First-principles data

## Mo3CrN4 in C2/m, at 15 GPa
DFT (LDA) results
net spin moment: 0.0 Bohr magnetons per atom

## monoclinic VFeP<sub>2</sub>S<sub>6</sub> in C2, monoclinic, external pressure of 4 GPa
DFT-PBE results
net spin moment: 0.1 Bohr magnetons per atom

## fcc Ni, (001) biaxial strain, ε = -0.75%
DFT (r2SCAN) results
net spin moment: 0.7 Bohr magnetons per atom
expt.: unstrained Ni (fcc, Fm-3m): saturation moment per atom 0.604 μB (0 K)

## hexagonal HfZrFe<sub>2</sub>Al<sub>2</sub> in P-62m, hexagonal
DFT-PBEsol results
net spin moment: 0.0 Bohr magnetons per atom